Relaxed structures from a DFT study of the gas-phase abstraction WO2Cl2 + SiCl3 → WO2Cl + SiCl4

They can include metastable forms and fragments. Learned potentials proposed many of the starting structures.

The products' complex (5 Cl, 2 O, 1 Si and 1 W atoms, doublet), relaxed in ωB97X-D3(BJ):
9
pbc="F F F"
W 1.63 -0.117 0.672
Cl -0.891 -0.42 1.116
Cl 1.759 -0.794 2.885
O 2.142 1.487 0.404
O 2.322 -1.214 -0.434
Cl -1.014 2.039 -1.082
Si -1.581 0.151 -0.778
Cl -0.792 -1.107 -2.11
Cl -3.575 -0.025 -0.674

The reactants' complex (5 Cl, 2 O, 1 Si and 1 W atoms, doublet), relaxed in ωB97X-D3(BJ):
9
pbc="F F F"
W -1.334 -1.052 0.456
Cl -3.035 0.068 -0.512
Cl -0.104 -2.395 -0.868
O -0.348 -0.02 1.379
O -2.066 -2.08 1.568
Cl 2.714 -0.103 0.231
Si 1.468 1.489 -0.02
Cl 2.57 3.073 -0.699
Cl 0.135 1.02 -1.535
